H3PO4 attack on a SiH2(GeH3)-OH cluster representing SiGe with Si–O bond rupture in aqueous medium (3 further explicit waters, etchant at 1 mol/L, direct path with no adduct) was studied in r2SCAN-D4/SMD//B3LYP-D4 (remark: this method missed its lab check), where its Gibbs free energy of the reactant complex relative to the separated reactants at 25 °C equals 20.4 kJ mol⁻¹, its transition-state free energy relative to infinitely separated reactants at 25 °C (new Si–O bond forms as old Si–O bond breaks, with 3 H transfers) equals 60.5 kJ mol⁻¹ and its Gibbs free energy of the product complex relative to the separated reactants at 25 °C equals 3.8 kJ mol⁻¹. the aqueous oxidation of the Ge-Ge bond of Ge(OH)3-GeH3 (a cluster model of germanium) by H2O2 with HCl (3 further explicit waters, etchant at 1 mol/L, its parts already together, multistep oxidation) was studied in LC-ωPBE-D3(BJ)/SMD//B3LYP-D4 (remark: this method missed its lab check), where its Gibbs free energy of the reactant complex relative to the separated reactants at 25 °C equals 16.7 kJ mol⁻¹, its TS1 Gibbs energy minus the sum of the isolated reactant Gibbs energies (Ge-Cl formation, Ge-Ge scission, T = 25 °C) equals 61.7 kJ mol⁻¹, its Gibbs free energy of the intermediate (bond cleaved, nothing in its place) relative to the separated reactants at 25 °C equals 56.0 kJ mol⁻¹, its Gibbs energy of the second transition state relative to the separated reactants (2 Ge-O bonds form, Ge-Cl breaks and O-O breaks, 25 °C) equals 156.7 kJ/mol and its Gibbs free energy of the product complex relative to the separated reactants at 25 °C equals -360.6 kJ mol⁻¹. the Al-P bond-breaking step in wet etching of AlP (modeled by the Al(OH)2(H2O)-PH2 cluster) by liquid water (3 further explicit waters, in pure water, hydrolysis) was studied in PBE0-D3(BJ)/SMD//B3LYP-D4 (remark: this method missed its lab check; includes the metal's uptake of water; the metal may hold too few waters), where its Gibbs free energy of the reactant complex relative to the separated reactants at 25 °C equals -23.7 kJ mol⁻¹, its relative free energy of the transition state with respect to the separated reactants, Al-P scission and H transfer at 25 °C equals 29.3 kJ mol⁻¹ and its Gibbs free energy of the product complex relative to the separated reactants at 25 °C equals -83.1 kJ mol⁻¹. Within ωB97M-V/SMD//B3LYP-D4, the aqueous cleavage of the Si-O bond of SiH(GeH3)2-OH (a cluster model of SiGe) by OH⁻ (3 further explicit waters, etchant at 1 mol/L, associative path) (remark: this method missed its lab check) is found to have a Gibbs free energy of the reactant complex relative to the separated reactants at 25 °C of -17.1 kJ mol⁻¹, a ΔG‡(TS1) vs. separated reactants (Si–O formation, 25 °C) of 34.5 kJ mol⁻¹, a ΔG of the adduct intermediate with respect to the separate reactants at 25 °C of -6.2 kJ mol⁻¹, a free energy of the second transition state (Si–O bond breaking and hydrogen transfer) with respect to the isolated reactants at 25 °C of 37.5 kJ mol⁻¹ and a Gibbs free energy of the product complex relative to the separated reactants at 25 °C of -16.1 kJ mol⁻¹. the aqueous cleavage of the Si-As bond of SiH2(OH)-AsH2 (a cluster model of arsenic-doped silicon) by acid hydrolysis with H3O⁺ (3 further explicit waters, etchant at 1 mol/L, associative path) was studied in PBE0-D3(BJ)/SMD//B3LYP-D4 (remark: this method missed its lab check; probably too high, as the hydronium must stay beside the bond), where its Gibbs free energy of the reactant complex relative to the separated reactants at 25 °C equals 25.1 kJ mol⁻¹, its first-TS Gibbs energy measured from the separated reactants, 2 H transfers, 25 °C equals 73.9 kJ mol⁻¹, its IM1 Gibbs energy minus the sum of the isolated reactant Gibbs energies (bond unbroken, T = 25 °C) equals 61.1 kJ mol⁻¹, its G(INT2, adduct) − G(separated reactants) at 25 °C equals 43.8 kJ mol⁻¹ and its Gibbs free energy of the product complex relative to the separated reactants at 25 °C equals -22.0 kJ mol⁻¹. the aqueous cleavage of the Si-N bond of Si(NH2)3-NH2 (a cluster model of silicon nitride) by acid hydrolysis with H3O⁺ (no further explicit waters, etchant at 1 mol/L, associative path) was studied in DLPNO-CCSD(T)/CBS//B3LYP-D4 plus ωB97M-V/SMD solvation (remark: this method missed its lab check; with so few waters the separated reactants lie too high, so the etchant seems too reactive), where its Gibbs free energy of the reactant complex relative to the separated reactants at 25 °C equals -93.8 kJ mol⁻¹, its free energy of TS1 (Si–O formation with H transfer) relative to the isolated reactants at 25 °C equals -27.3 kJ mol⁻¹, its ΔG of the adduct intermediate with respect to the separate reactants at 25 °C equals -161.3 kJ mol⁻¹, its Gibbs free energy of TS2 (Si–N bond cleavage) relative to the separated reactants at 25 °C equals -119.9 kJ mol⁻¹ and its Gibbs free energy of the product complex relative to the separated reactants at 25 °C equals -145.3 kJ mol⁻¹.